{"compound": "silicon", "system": "Va_{Si}-Li_{i} associate, charge +1, spin 1, about Cs symmetry, nucleus: Si with 3 Si at 2.31 to 2.35 Å and 1 Li at 2.46 Å, with the most spin, mean of 2 alike", "method": "HSE06", "net spin on the atom (in its Voronoi cell) [electrons]": 0.380, "net s spin on the atom (in its PAW sphere) [electrons]": 0.013, "net p spin on the atom (in its PAW sphere) [electrons]": 0.155, "net d spin on the atom (in its PAW sphere) [electrons]": 0.002}
{"compound": "a-HfO2 slab with 6.7 surface OH per nm²", "system": "reaction [C4H10O3P]H* + HfI4 → [C4H10O3P]HfI3* + HI at a full inhibitor layer of butylphosphonic acid (bound by BuPO3H2 + OH* → PC4H10O3* + H2O; 3.3 per nm²), 1.19 nm² cell, gas at 10 Pa", "method": "transition-state theory on HSE06-D3(BJ)//r²SCAN+rVV10", "remark": "not checked against measurements; one patch of a glass that a learned potential made; with estimated vibrations", "Arrhenius activation energy of desorption of the gaseous product (250 °C) [eV]": 0.58, "log10 of the rate constant of desorption of the gaseous product in s⁻¹ (250 °C)": 9.9}
{"compound": "pristine Mo(110)", "system": "Cl atom (in Cl3Hf; bonded to Hf, and to Mo of the surface; one of 2 alike) of the adsorbed product of the step HfCl4 → HfCl3* + Cl*, coverage 0.89 per nm²", "method": "RPBE ΔSCF on r²SCAN+rVV10 geometries", "remark": "its lab check passed, but had no case like this; the product may have lower forms", "core-level Cl 2p3/2 binding energy (from the Fermi level, calibrated to one measured line) [eV]": 199.23}
{"compound": "O interstitial in amorphous In-Ga-Zn-O (In:Ga:Zn = 1:2:1)", "system": "at a site where it rests at charge 0 as a peroxide ion, with O bonded to Ga at 1.87 Å, Zn at 2.22 Å, and O bonded to Zn at 1.96 Å, In at 2.15 Å, Fermi level at the conduction band minimum, against ½O2", "method": "HSE06", "remark": "a learned potential made the glass; not checked against measurements, and a related check on crystals missed; a single hole may be bound too weakly; one site in one model", "formation energy (charge -1) [eV]": 0.86}
{"compound": "a-SiO2 slab with 4.1 surface OH per nm²", "system": "reaction [C5H9O2]* + Ru(EtCp)2 → EtCp* + [C5H9O2]Ru(EtCp) (Ru(EtCp)2 = bis(ethylcyclopentadienyl)ruthenium) at a full inhibitor layer of pivalic acid (bound by tBuCOOH + OH* → C5H9O2* + H2O; 2.8 per nm²), 1.45 nm² cell, gas at 10 Pa", "method": "transition-state theory on ωB97M-V//r²SCAN+rVV10", "remark": "not checked against measurements; from a constrained structure, not a true saddle; one patch of a glass that a learned potential made; the final products' energy is unknown; the slab has a lower form; with estimated vibrations", "log10 of the net rate per site in s⁻¹, ignoring competing reactions (150 °C)": -52.2, "log10 of the net rate per site in s⁻¹, ignoring competing reactions (250 °C)": -42.9, "log10 of the net rate per site in s⁻¹, ignoring competing reactions (350 °C)": -36.5}
{"compound": "bare TiN(100)", "system": "reaction imidazole → N2C3H3* + H* (by N-H scission, with the H going to the surface's N), 1.16 nm² cell", "method": "RPBE//r²SCAN+rVV10", "remark": "r2SCAN+rVV10 missed its lab check on barriers; its electronic state is in doubt", "activation barrier (from the adsorbed state) [eV]": 1.14}
{"compound": "monoclinic ZrO2", "space_group": "P21/c", "system": "N on O's site next to interstitial H, charge +1, spin 1/2, on the O site with 3 Zr at a mean 2.09 Å, about C1 symmetry, nucleus: O with 4 Zr at 2.17 to 2.32 Å and 1 H at 2.31 Å, 2.79 Å from the atom with the most spin", "method": "HSE06", "remark": "this charge is never the stable one", "isotropic ¹⁷O hyperfine coupling a [MHz]": -2.44, "axial ¹⁷O hyperfine coupling b (A∥ = a + 2b) [MHz]": -1.80, "quadrupole coupling eQVzz/h of ¹⁷O [MHz]": -0.69, "field-gradient asymmetry η": 0.72, "net spin on the atom (in its Voronoi cell) [electrons]": 0.008, "net p spin on the atom (in its PAW sphere) [electrons]": 0.007}
{"compound": "the aqueous reaction H2O + Ge(SiH3)3(OSiH3) → Ge(OH)(SiH3)2(OSiH3) + SiH4", "system": "undissociated molecules at 1 mol/L in pure water, no explicit solvent", "method": "r²SCAN-D4/SMD//B3LYP-D4", "remark": "checked against only a few measurements", "Gibbs energy of reaction at 25 °C [kJ/mol]": -21.0}
{"compound": "substitutional nitrogen at the O site in the 180° polarization domain wall lying on (100) in Pca2_1 Hf0.5Zr0.5O2", "system": "with the tetragonal pattern kept and the polar layers in register, cations ordered in planes that alternate along c, charge -1, defect at (0.25, 0.75, 0.25) of the non-polar parent's cell, 3-fold O site, one defect per 51 Å² of wall, wall moving with oxygen staying in its cation tetrahedron", "method": "LDA on r²SCAN+rVV10 geometries", "remark": "not checked against measurements; depends on the cell's width", "barrier for the same area of wall without the defect [eV]": 0.293}
{"compound": "Au2Bi", "space_group": "Fd-3m", "system": "r2SCAN structure", "method": "r²SCAN + Boltzmann transport with a constant mean free path", "remark": "not checked against measurements", "transverse orbital magnetoresistance Δρ/ρ (averaged over three axes, with field times mean free path at 100 T nm) [%]": 2.5, "transverse orbital magnetoresistance Δρ/ρ (averaged over three axes, with field times mean free path at 1000 T nm) [%]": 69, "longitudinal orbital magnetoresistance Δρ/ρ (averaged over three axes, with field times mean free path at 100 T nm) [%]": 1.1, "longitudinal orbital magnetoresistance Δρ/ρ (averaged over three axes, with field times mean free path at 1000 T nm) [%]": 9.8}
{"compound": "Cu3Au-type HfRh3", "system": "r2SCAN structure", "method": "LAK + Boltzmann transport with a constant mean free path", "remark": "the same calculation in r2SCAN missed its lab check", "apparent carrier density from the size of the mean Hall coefficient at 295 K [×10²² cm⁻³]": 4.69, "Hall mobility at 295 K per nm of mean free path [cm²/(V s)]": 1.77}
{"compound": "single Mn adatom at a close-packed step of Cu(100)", "method": "transition-state theory on PBEsol with r²SCAN+rVV10's prefactor", "remark": "the same calculation in r2SCAN+rVV10 missed its lab check on barriers; the prefactor is assumed, and may be tenfold off", "rate per path of descending the step by exchange (25 °C) [s⁻¹]": 3800, "rate per path of descending the step by exchange (100 °C) [s⁻¹]": 240000, "rate per path of descending the step by exchange (250 °C) [s⁻¹]": 2.7e+07, "rate per path of descending the step by exchange (400 °C) [s⁻¹]": 3.7e+08}
{"compound": "amorphous In-Ga-Zn oxide (In:Ga:Zn = 1:3:2)", "system": "Zn atom (neighbours O at 1.88, 1.94, 1.95 and 2.36 Å; nearest metal Ga at 2.96 Å; 4.4 Å from the defect) at an O vacancy (charge +1; the missing O was bonded to 3 Ga; nearest metals Ga at 1.9 Å, Ga at 1.9 Å, Ga at 2.1 Å, Ga at 3.5 Å and Ga at 3.6 Å)", "method": "HSE06 on r²SCAN geometries", "remark": "a learned potential made the glass; this form is never the stable one in HSE06", "net s spin on the atom (in its PAW sphere) [electrons]": 0.004, "net p spin on the atom (in its PAW sphere) [electrons]": 0.002, "net d spin on the atom (in its PAW sphere) [electrons]": 0.001}
{"compound": "a-TiO2 slab with 4.1 surface OH per nm²", "system": "reaction MoOF4 → MoOF3* + F*, 1.46 nm² cell, gas at 10 Pa", "method": "transition-state theory on HSE06-D3(BJ)//r²SCAN+rVV10", "remark": "r2SCAN+rVV10 missed its lab check on sticking probabilities; a lower path may exist; one patch of a glass that a learned potential made; with estimated vibrations", "log10 of the rate constant of the reaction from the adsorbed state in s⁻¹ (250 °C)": 7.4}
{"compound": "a-InGaZnO4", "system": "Zn atom (neighbours O at 1.92, 1.98, 1.99 and 2.03 Å; H at 1.71 Å; nearest metal Zn at 2.92 Å; 1.71 Å from the defect) at interstitial H (charge 0; as H on metal; nearest metals Zn at 1.7 Å, In at 2.2 Å, Ga at 2.7 Å, Ga at 3.1 Å and Ga at 3.2 Å)", "method": "LAK on r²SCAN geometries", "remark": "a learned potential made the glass; the structure isn't a minimum in HSE06; this form is never the stable one in HSE06", "net s spin on the atom (in its PAW sphere) [electrons]": -0.016, "net p spin on the atom (in its PAW sphere) [electrons]": -0.005, "net d spin on the atom (in its PAW sphere) [electrons]": 0.112}
{"compound": "Cr + Ba system (two neutral atoms in free space)", "system": "lowest electronic state found, the interaction energy over the bare nuclei's repulsion", "method": "scalar-relativistic r²SCAN", "remark": "not checked against measurements", "screening function (0.3 Å apart)": 0.129, "screening function (0.35 Å apart)": 0.102, "screening function (0.4 Å apart)": 0.0818, "screening function (0.45 Å apart)": 0.0661, "screening function (0.5 Å apart)": 0.0527, "screening function (0.6 Å apart)": 0.0341}
{"compound": "Ru in place of one Co atom in the top plane of the ferromagnetic Co(0001) surface", "method": "rev-vdW-DF2", "height of Ru above the clean surface's top atoms [Å]": 0.11, "displacement of Ru from the lattice site [Å]": 0.11, "distance from Ru to the nearest Co [Å]": 2.50, "Bader charge of Ru [e]": -0.24, "change in the slab's magnetic moment [μB]": -0.6, "largest displacement of a host atom [Å]": 0.04}
{"compound": "LiZrSe2", "space_group": "P-3m1", "system": "r2SCAN structure", "method": "LAK + Boltzmann transport with a constant mean free path", "remark": "the same calculation in r2SCAN missed its lab check; the lattice has imaginary phonons at 295 K in one or more functionals; so anisotropic that a polycrystal's value can lie far from the mean", "apparent carrier density from the size of the mean Hall coefficient at 295 K [×10²² cm⁻³]": 2.26, "Hall mobility at 295 K per nm of mean free path [cm²/(V s)]": 1.55}
{"compound": "I adsorbed on the Si-terminated (112) surface of tetragonal MoSi2 with 19.4 preadsorbed Mo atoms per nm²", "system": "1.24 nm² cell", "method": "RPBE//rev-vdW-DF2", "remark": "the same calculation in rev-vdW-DF2 missed its lab check on clean surfaces; the surface itself rearranges; the layer rearranges into a lower form than its reference", "adsorption energy (negative if bound) [eV]": -3.80, "change in adsorption energy from the clean surface (positive if weaker) [eV]": -1.48}
{"compound": "aqueous [Zr(C2H4NO2)(OH)4]⁻ ion", "system": "distorted octahedral, singlet, ligand bound by 1 amine N and 1 carboxyl O; ligand, in any protonation state: glycinate", "method": "ωB97M-V/SMD//B3LYP-D4 with no outer waters", "HOMO energy [eV]": -9.940, "LUMO energy (may be a diffuse state) [eV]": 0.760, "continuum solvation energy [kJ/mol]": -327.3, "dipole moment (about the center of mass) [D]": 9.74}
{"compound": "hexagonal lanthana", "system": "Va_{O} defect, in its lowest form at each charge", "method": "HSE06", "remark": "not checked against measurements", "relaxation volume (charge +1, Fermi level at the valence band top) [Å³]": 4.6, "relaxation volume (charge +1, Fermi level at the conduction band bottom) [Å³]": 5.4}
{"compound": "gaseous Si(CF3)⁻", "system": "triplet, anion of: (trifluoromethyl)silicon", "method": "ωB97X-D3(BJ)", "Si-C distance [Å]": 1.997}
{"compound": "molybdenum phosphide", "space_group": "P-6m2", "system": "suspended (0001)-oriented film, 0.48 nm in thickness,, 3 atomic layers, both faces Mo-terminated, 300 K, current along [11-20]", "method": "PBEsol on rescaled r²SCAN geometries", "remark": "not checked against measurements", "ballistic conductance per width [G₀/nm]": 7.72, "ballistic conductance per cross-sectional area [×10¹⁵ S/m²]": 1.26, "ratio to the bulk's ballistic conductance per area": 2.01, "ratio to the bulk's conductivity (at the same constant relaxation time)": 1.59}
{"compound": "SiO2/Si(001) (model 2)", "system": "Si dangling bond (backed by three Si, a model of the Pb1 centre) near the interface, 1.1 Å into the Si from interface 2, total charge -1, reaction: Si-H → H in one of that atom's back bonds", "method": "r2SCAN", "remark": "one path at one site in one model; the bonds that change differ from those named; only H's modes are counted; the same calculation in HSE06 missed its lab check", "zero-point correction to the forward barrier (with hydrogen) [eV]": -0.060, "zero-point correction to the forward barrier (with deuterium) [eV]": -0.042, "zero-point correction to the reverse barrier (with hydrogen) [eV]": -0.077, "zero-point correction to the reverse barrier (with deuterium) [eV]": -0.055, "zero-point correction to the reaction energy (with hydrogen) [eV]": 0.017, "zero-point correction to the reaction energy (with deuterium) [eV]": 0.012}
{"compound": "gaseous FeCl2", "system": "name: iron dichloride", "method": "binary-encounter-Bethe (BEB) theory on Hartree-Fock orbitals with an ωB97M-V threshold", "remark": "not checked against measurements; Hartree-Fock's electronic state may differ from DFT's", "total electron-impact ionization cross section at 100 eV [Å²]": 9.12, "total electron-impact ionization cross section at 200 eV [Å²]": 7.32, "total electron-impact ionization cross section at 500 eV [Å²]": 4.41, "total electron-impact ionization cross section at 1000 eV [Å²]": 2.72}
{"compound": "Al-terminated CsCl-type NiAl(111) with 15.6 O atoms per nm², deposited at random and annealed", "system": "mean of 2 samples, 128 Å² surface cell", "method": "r²SCAN + Boltzmann transport", "remark": "this method missed its lab check on pure metals", "diffuseness 1 - p of electron scattering (share of drift momentum lost, 0 if specular)": 0.835, "added resistivity times thickness per surface of a thick film [μΩ cm nm]": 13.18}
{"compound": "bare CoSi2(111) slab whose topmost trilayer is Si–Co–Si", "system": "Cl atom (bonded to Si and Co of the surface) of reacted BCl3 (split into BCl2 (on Co and Si) and Cl (on Co and Si)), coverage 0.91 per nm²", "method": "r²SCAN ΔSCF on r²SCAN+rVV10 geometries", "remark": "not checked against measurements; other products may be lower", "core-level Cl 2p3/2 binding-energy shift (relative to Cl bonded to B in gaseous BCl3, after adding the adsorbate-free surface's work function) [eV]": -2.82, "initial-state part of the Cl 2p3/2 shift (relative to Cl bonded to B in gaseous BCl3, after adding the adsorbate-free surface's work function) [eV]": 0.49, "final-state (screening) part of the Cl 2p3/2 shift (relative to Cl bonded to B in gaseous BCl3, after adding the adsorbate-free surface's work function) [eV]": -3.31}
{"compound": "TaN(10-11) surface reaction TaNBr2* → TaNBr* + Br* (ε phase, N-terminated slab)", "method": "rev-vdW-DF2", "Ta-Br distance in the transition state (breaking bond) [Å]": 3.12, "magnitude of the transition state's imaginary frequency (rigid slab) [cm-1]": 40, "net Bader charge on the adsorbate in the transition state [e]": -0.48, "zero-point correction to the forward barrier [eV]": -0.01}
{"compound": "Cl at the coincidence boundary between Cu (111) and Ti (0001)", "system": "one solute atom per 0.66 nm², matched at 4:3 surface cells, rotated by 30°, Ti strained by -0.6% and -0.6%", "method": "RPBE", "remark": "the same calculation in r2SCAN missed its lab check; an idealized interface, with no sites tried inside the Ti; a lower, rearranged form isn't counted; the conductor would break within itself first", "Rice-Wang change in the work of separation per solute atom (negative if embrittling) (solute on the Ti fracture surface) [eV]": -3.82}
{"compound": "gaseous tetrakis(tert-butoxo)zirconium (Zr(OtBu)4)", "system": "C atom (bonded to 3 H and C; one of 12 alike), isolated molecule", "method": "r²SCAN+rVV10", "bond length C-H [Å]": 1.09, "bond length C-C [Å]": 1.53}
{"compound": "silicon solute at the Σ5 (210)[001] coincidence-site-lattice symmetric tilt boundary in bcc tungsten", "system": "substituting for W 0.7 Å from the boundary plane, one solute atom per 0.90 nm²", "method": "r2SCAN", "remark": "this method missed its lab check; the solute relaxes over 1 Å off that site", "segregation energy from a substitutional site in bulk W (negative if bound) [eV]": -2.30}
{"compound": "rhenium", "space_group": "P63/mmc", "system": "As_Re at the (0001) I2 stacking fault", "method": "r2SCAN", "remark": "this method missed its lab check; the reference site may not be converged", "change in the fault energy per 1% of sites (estimated for a dilute random solution) [mJ/m²]": 28.1}